Task: estimate the r²SCAN+D3(BJ) result for a Sb atom occupying a Sn lattice site (site 4 of 4) in ordered SnS1.5Se0.25Te0.25 (P3m1) (on 1 of 16 sublattice sites).
Answer: substitution energy 1.13 eV

Q: What does r2SCAN give for the ordered Cd0.2Hg0.6Zn0.2Te(11-20) surface (R3m) (6.8 Å slab)?
A: The E_vac − E_VBM is 5.24 eV.

Task: estimate the r²SCAN+rVV10 result for Ru2GeSi (Fm-3m).
Answer: density of states N(E) averaged over approximately EF ± 0.4 eV 0.170 states/eV per atom

Task: estimate the r2SCAN result for a Li atom occupying a Ca lattice site in CaV2O5 (calcium vanadium oxide) (P21/m) (on 1 of 4 sublattice sites).
Answer: substitution energy 3.08 eV

Q: What does PBEsol give for the (11-20) surface of MoRuGe (P-6m2) (8.4 Å film)?
A: The density of states N(E) averaged over approximately EF ± 0.2 eV is 0.892 states/eV per atom.

Q: What does PBEsol give for the (110) face of Ba3LaAg4 intermetallic (P4/mmm) (8.3 Å slab)?
A: The vacuum work function is 2.59 eV.

Q: What does TM give for Ba2UMnO6 (barium uranium manganese oxide) (Fm-3m)?
A: The computed widest gap in the density of states around EF is 1.283 eV and the computed ε(lowest unoccupied) − ε(highest occupied) is 0.000 eV.

Task: estimate the rev-vdW-DF2 result for Mo substituting for Ti (site 2 of 2) in D024 TiPd3 (P63/mmc) (1 in 12) (remark: doubtful: it includes the strain energy of another functional's geometry).
Answer: substitution energy 3.11 eV